Simulation summary

Task: estimate the PBE0-D3(BJ)//ωB97X-D3(BJ) result for the gas-phase abstraction Ir(EtCp)(chd) + CH3 → Ir(cyclo[C(CHCH3)CHCHCHCH])(chd) + CH4 (chd: 1,3-cyclohexadiene) (remark: the same calculation in ωB97M-V missed its lab check on transition metals' reaction enthalpies).
Answer: ΔH of reaction at 298 K -67.4 kJ/mol